When the reactant complex of the gas-phase silylation WH2Cp2 + Si2Cl6 → WH(SiCl3)Cp2 + SiHCl3 (calculated as a singlet) is calculated with ωB97X-D3(BJ), the scissile W–H bond distance is 1.72 Å, the W-H MBO (bond broken on reaction) is 0.85, the internuclear distance R(Si-Si) of the bond that undergoes scission is 2.34 Å, the Mayer index for the Si–Si bond that undergoes scission is 0.89, the tungsten–silicon distance for the bond that the reaction forms is 4.46 Å and the W-Si Mayer bond order (bond formed by the reaction) is 0.00.